DFT results

Formula & Symmetry & System & Method & Remark & me* [m_e] \\
\hline
RbKNb2O6 & Pma2 & 2 + 2 superlattice & DFT (PBE) & doubtful & 0.50 \\